formula; space group; case; functional; remark; result
NbHf2Zr3N6; No. 156; -; r²SCAN+SOC; doubtful: it includes the strain energy of another functional's geometry; formation energy -1.79 eV per atom
LaCuP2; I-4m2; -; PET-OMat-S (machine-learned potential); without LO-TO splitting; highest zone-center phonon 419 cm⁻¹
AuInSb2; No. 65; -; r²SCAN; -; volume 26.2 Å³ per atom
LaYS2; R-3m; -; PBEsol; -; "lowest optical phonon at the zone centre (negative if imaginary) 111.9 cm⁻¹; resistivity from phonons at 300 K (in the basal plane) 15.97 μΩ cm; resistivity from phonons at 300 K (along c) 14.78 μΩ cm; electron-phonon coupling constant λ 0.383; electrons' mean free path at 300 K 7.789 nm"
ScSi2TaO8; No. 119; -; r²SCAN; -; hole mass (harmonic mean over directions) 2.466 m_e
HgCd2Se3; No. 9; -1.5% equibiaxial strain in (001); PBEsol; -; lowest optical phonon at the zone centre (negative if imaginary) 24.22 cm⁻¹
CsRb2CeCl6; R3; -; r²SCAN; -; formation energy -2.44 eV per atom
GaLiSe2; No. 115; -; BEEF-vdW; -; formation energy -0.92 eV per atom
MoZr2C; No. 187; -; PBEsol; without LO-TO splitting; highest zone-center phonon 612 cm⁻¹
OsCs2O2F4; No. 12; -; SevenNet-l3i5 (machine-learned potential); -; volume 20.1 Å³ per atom
PbCdS2; C2/m; -; rVV10; -; volume 24.1 Å³ per atom
SnMgBr6; No. 148; +3% equibiaxial strain in (0001); LDA; -; computed band gap 1.07 eV
rutile-type WO2; -; -; LDA; -; density of states within about 0.4 eV of the Fermi level 0.313 states/eV per atom
Al7P4As3; No. 146; -; HSE06; -; computed band gap 2.20 eV
Ga3Ba2Si; No. 191; -2% equibiaxial strain in (11-20); PBEsol; -; computed band gap 0.00 eV
CuNiTa; No. 187; -; LDA; -; computed band gap 0.00 eV